Calculated properties

| compound | symmetry | method | real part of the relative permittivity at 633 nm | absorptive part ε_2 of the complex permittivity for 633 nm light |
|---|---|---|---|---|
| Pt2LaCaSi2 | P-3m1, No. 164 | r2SCAN meta-GGA | -7.6 | 12 |